The (100) surface of Ba2P2S6 in P21/c (ending in S over S and Ba, from the bulk band edges) was studied in HSE, where its electron affinity (EA) equals 1.95 eV.
The (110) surface plane of tetragonal BaHo2PdO5 in P4/mbm, #127 (half a layer of Ba2O2 termination above Ho) was studied in r²SCAN, where its E_surf equals 1.51 J/m2.
Within r2SCAN+rVV10, the (0001) surface plane of rhombohedral Ta2O3(SeO4)2 in R-3m, #166 (O termination above Se) is found to have an outward relaxation of surface O atoms relative to the slab center of 0.01 angstrom.
Within r2SCAN with HSE06 band edges, a zinc monovacancy in monoclinic zinc diarsenide in P21/c, #14 (4e site, x = 0.08, y = 0.25, z = 0.39, in the growth limit that most favours the defect) (remark: further charges may be stable) is found to have a formation energy E_f of the defect with charge 0 for a Fermi level at the top of the valence band of 1.52 eV, a formation energy E_f of the defect with charge -1 for a Fermi level at the top of the valence band of 1.68 eV and a formation energy E_f of the defect with charge -2 for a Fermi level at the top of the valence band of 2.22 eV.
Within RPA+ on r2SCAN's orbitals, diffusion of interstitial silver in ordered ferroelectric HZO (+2 charge state, unpaired electrons: 1) (remark: this method missed its lab check) is found to have a migration energy along the [1 0 0] direction of 1.63 eV.
Within HSE, the complex formed by an yttrium-on-hafnium substitution and interstitial hydrogen in m-hafnia is found to have a metastable (-/0) thermodynamic transition level above the valence band edge of 5.58 eV, a metastable (-/0) thermodynamic transition level below the conduction band edge of 0.11 eV, a metastable (2-/-) thermodynamic transition level above the valence band edge of 3.01 eV and a metastable (2-/-) thermodynamic transition level below the conduction band edge of 2.67 eV.
The (100) surface plane of tetragonal Fe3Co4Ge in P4/mmm, #123 (Fe2Co2 termination above FeCo2Ge) was studied in r²SCAN, where its work function equals 4.99 eV.
The (0001) surface plane of trigonal MnNi3Al2 in P-3m1, #164 (Al termination above Ni and, on the other side, Ni termination above Al) was studied in r²SCAN, where its average surface energy of the two slab faces equals 2.18 J/m2 and its mean direction-averaged surface stress (tensile positive) equals 1.1 N/m.
The (110) surface plane of tetragonal CoPt8 in I4/mmm, #139 (3 Pt termination above CoPt2) was studied in r²SCAN, where its outward relaxation of surface Pt atoms relative to the slab center equals -0.05 angstrom.
Within HSE, interstitial hydrogen in alpha-BaSn(PO4)2 is found to have a (-/+) thermodynamic transition level above the valence band edge of 4.46 eV and a (-/+) thermodynamic transition level below the conduction band edge of 1.48 eV.
A carbon-on-oxygen substitution in trigonal AlGeO3 in P-31m, #162 (in the growth limit that most favours this defect) was studied in r2SCAN with HSE06 band edges, where its formation energy E_f of the defect with charge +4 for a Fermi level at the top of the valence band equals 2.75 eV, its formation energy E_f of the defect with charge +3 for a Fermi level at the top of the valence band equals 3.06 eV, its formation energy E_f of the defect with charge +2 for a Fermi level at the top of the valence band equals 2.80 eV, its formation energy E_f of the defect with charge +1 for a Fermi level at the top of the valence band equals 4.00 eV, its formation energy E_f of the defect with charge 0 for a Fermi level at the top of the valence band equals 5.47 eV and its formation energy E_f of the defect with charge -1 for a Fermi level at the top of the valence band equals 8.61 eV.
The complex formed by a germanium-on-lanthanum substitution and a zirconium-on-lanthanum substitution in A-type lanthana was studied in r²SCAN, where its metastable (+/2+) thermodynamic transition level above the valence band edge equals 3.10 eV and its metastable (2-/-) thermodynamic transition level above the valence band edge equals 3.47 eV.
The (100) surface of Ga3AlSb4 in P-43m (ending in half a plane of Ga over 2 Sb, from the bulk band edges) was studied in HSE, where its ionization potential equals 4.67 eV.
Within r²SCAN, a dilute Mo impurity in tetragonal ThRu2Si2 in I4/mmm, #139 (remark: it replaces Ru) is found to have an E_sol at the solubility limit of 0.64 eV and a ΔV of 3.1 Å³ per solute atom.
As on Cu's site in CuAsO4 in C2/m (in equilibrium with the phases into which the crystal would decompose) was studied in r2SCAN+rVV10 with HSE06 band edges (remark: further charges may be stable), where its formation energy E_f of the defect with charge +2 for a Fermi level at the top of the valence band equals -0.86 eV, its formation energy E_f of the defect with charge +1 for a Fermi level at the top of the valence band equals 0.42 eV and its formation energy E_f of the defect with charge 0 for a Fermi level at the top of the valence band equals 1.94 eV.
Fe on Be's site in BeCN2 in I-42d was studied in r2SCAN with HSE06 band edges, where its unpaired electron number in the q = +1 state equals 5, its unpaired electron number in the q = 0 state equals 4, its unpaired electron number in the q = -1 state equals 3, its unpaired electron number in the q = -2 state equals 2 and its unpaired electron number in the q = -3 state equals 1.